Simulation summary

reaction Ru(dmbd)* → Ru(CH3C(CH)C(CH2)CH3)* + H* on Ru(10-15), dmbd: 2,3-dimethylbutadiene
functional: rev-vdW-DF2
stretched C-H bond length in the TS geometry (bond breaking): 1.63 Å
magnitude of the imaginary frequency at the transition state in the rigid-slab approximation: 892 cm-1
net Bader charge of the adsorbate at the transition state: -0.37 e
ΔZPE‡ (forward): -0.15 eV

CH3CHO(ads) → CH3CO(ads) + H(ads) on the Ir(111) surface
functional: rev-vdW-DF2
remark: the saddle is mainly another motion than the bond's breaking
stretched C-H bond length in the TS geometry (bond breaking): 1.16 Å
magnitude of the imaginary frequency at the transition state in the rigid-slab approximation: 59 cm-1
net Bader charge of the adsorbate at the transition state: -0.35 e
ΔZPE‡ (forward): -0.05 eV

CH2CHCCH(ads) → CH2CHCC(ads) + H(ads) on the Mo(110) surface
functional: rev-vdW-DF2
stretched C-H bond length in the TS geometry (bond breaking): 1.45 Å
magnitude of the imaginary frequency at the transition state in the rigid-slab approximation: 1043 cm-1
net Bader charge of the adsorbate at the transition state: -1.68 e
ΔZPE‡ (forward): -0.16 eV

elementary step CH3CH(CH3)NC(CH3)O* + O* → CH3C(CH3)NC(CH3)O* + OH* on Cu(111)
functional: rev-vdW-DF2
stretched C-H bond length in the TS geometry (bond breaking): 1.48 Å
dTS(H-O), forming bond: 1.10 Å
magnitude of the imaginary frequency at the transition state in the rigid-slab approximation: 659 cm-1
net Bader charge of the adsorbate at the transition state: -1.15 e
ΔZPE‡ (forward): -0.16 eV